At the WC level, KAuGa2Te4 in I-4 (remark: doubtful: it includes the strain energy of another functional's geometry) shows an AuGaTe2–KGaTe2 mixing energy (I-42d endmembers as reference) of 109.9 meV/atom.